Simulation summary

L10 TiGa; DFT (PBEsol); compression modulus: 129 GPa
InB3N4 (#215), biaxially strained by -0.75% in the (001) plane; DFT (PBEsol); compression modulus: 287 GPa
cubic Laves phase HfMo2; DFT (PBEsol); compression modulus: 212 GPa
CdHgS2 (P-4m2); DFT (PBEsol); compression modulus: 61 GPa
Ni3Pb (Pm-3m); PET-OMAD-S (machine-learned potential); compression modulus: 162 GPa
AlSb (#216), biaxially strained by +1% in the (001) plane; DFT (PBEsol); compression modulus: 52 GPa; vs experiment: unstrained AlSb (zincblende, F-43m): bulk modulus = 57 GPa (EDXD)
MgSiSe3 (#148); DFT (PBEsol); compression modulus: 67 GPa
α-Li2O; DFT (PBEsol); compression modulus: 83 GPa; vs experiment: bulk modulus = 90 GPa (anti-fluorite)
Os (P63/mmc); DFT (PBEsol); compression modulus: 444 GPa; vs experiment: bulk modulus = 380 GPa (hcp)
2H-SnS2 (P-3m1); PBE+D3(BJ); compression modulus: 37 GPa; vs experiment: bulk modulus = 29 GPa (berndtite, single crystal, isothermal, linear P-V fit to 5 GPa, static compression)
RuNiAl2 (#123); PET-OMat-S (machine-learned potential); compression modulus: 170 GPa
rock salt ScSe (#225); DFT (PBEsol); compression modulus: 91 GPa
NaCl-type CaTe, biaxially strained by -1% in the (001) plane; DFT (PBEsol); compression modulus: 44 GPa; vs experiment: unstrained CaTe (rock-salt, Fm-3m): bulk modulus = 42 GPa
LaSi2Ge2 (#164); MACE-MPA-0 (machine-learned potential); compression modulus: 63 GPa
YScIn2N4 (#99); PET-OMat-S+D3(BJ) (machine-learned potential); compression modulus: 167 GPa
gamma-TiAl; DFT (PBEsol); compression modulus: 120 GPa; vs experiment: TiAl (γ, P4/mmm): bulk modulus = 110 GPa (298 K)